Formula & Symmetry & Functional & Cell volume per atom [Å^3/atom] \\
\hline
CaPoO3 & R-3 & r2SCAN & 15.4 \\